Simulation summary

We ran HSE06-D3(BJ)//r²SCAN+rVV10 on the reaction Si-H* + BCl3 → Si-BCl2* + HCl (ligand exchange on a hydrogen-ended surface) on Si(100)-2×1 with both atoms of every dimer capped by a single H (1.18 nm² supercell) (remark: not checked against measurements) and found that its adsorption energy before reaction (negative if bound) is -0.36 eV, its reaction energy (from the separated reactants to the separated products) is 0.43 eV, its reaction energy (from the separated reactants to the adsorbed products, before desorption) is 0.23 eV and its desorption energy of the gaseous product is 0.20 eV. We ran HSE06-D3(BJ)//r²SCAN+rVV10 on the reaction O-Hf(OMe)3* + H2S → O-Hf(OMe)2(SH)* + MeOH (co-reactant's ligand exchange; following O-H* + Hf(OMe)4 → O-Hf(OMe)3* + MeOH; the grafted Hf is bonded to one O and one OH of the surface) on hydroxylated α-cristobalite SiO2(101) with 4.9 single silanols per nm² (1.63 nm² supercell) (remark: not checked against measurements) and found that its adsorption energy before reaction (negative if bound) is -0.41 eV, its reaction energy (from the separated reactants to the separated products) is 0.19 eV, its reaction energy (from the separated reactants to the adsorbed products, before desorption) is -0.60 eV and its desorption energy of the gaseous product is 0.79 eV.